First-principles data

free-standing (100) slab of antipolar orthorhombic (Pbca) Hf0.5Zr0.5O2 with 6 cation layers, indexed on a 10.0 × 5.2 × 5.1 Å cell, Hf and Zr in alternate planes, with 1 × (3 O replaced by 2 N) on each face per 27 Å² cell | PBEsol on r²SCAN+rVV10 geometries (remark: not checked against measurements) | E_surf (mean of both faces, relative to the crystal and free NH3 and H2O at 0 K) 4.58 J/m2 | E − E_ref (ref.: bulk monoclinic P21/c with isolated NH3 and H2O at 0 K) 1305.9 meV per cation | bulk energy difference ΔE, parent phase minus monoclinic (P21/c) phase 40.9 meV per cation | absolute difference in E_vac between the top and bottom surfaces 1.23 eV
a free-standing (100) film of 8 cation layers cut from tetragonal (P42/nmc) HfO2, indexed on a 3.6 × 3.6 × 5.2 Å cell, with 1 × (O replaced by 2 F) on each face per 37 Å² cell | HSE06 on r²SCAN+rVV10 geometries (remark: not checked against measurements; it may have no barrier to the lower form; only metastable) | E_surf (mean of both faces, relative to the crystal and free HF and H2O at 0 K) 0.25 J/m2 | absolute difference in E_vac between the top and bottom surfaces 0.00 eV
free-standing (010) slab of nonpolar orthorhombic (Pbcn) ZrO2 with 6 cation layers, pristine surface, indexed using lattice parameters 5.0, 5.6 and 5.2 Å | one-shot HSE06 on r²SCAN+rVV10 orbitals and geometries (remark: not checked against measurements; the Pbcn crystal isn't quite a minimum; it may have no barrier to the lower form; only metastable) | E_surf (mean of both faces) 2.43 J/m2 | ΔE vs. bulk monoclinic (P21/c) 767.9 meV per cation